Calculated properties

Compound; System; Method; Remark; E_B(Al 2p3/2) − E_B(substrate Al 2p3/2) [eV]
a-Al2O3 with OH coverage of 7.2 nm⁻²; "surface Al atom (bonded to 4 O; 3.0 Å below the adsorbate-free surface's top heavy atom) beside reacted Hf(NEtMe)4 (turned into C12H33HfN4 (with H from the slab, on O)), θ = 0.45 nm⁻²"; PBEsol ΔSCF on r²SCAN+rVV10 geometries; "its lab check passed, but had no case like this; one small patch, and a learned potential made the glass; the surface is metastable, as it has a lower form; other products may be lower"; 0.15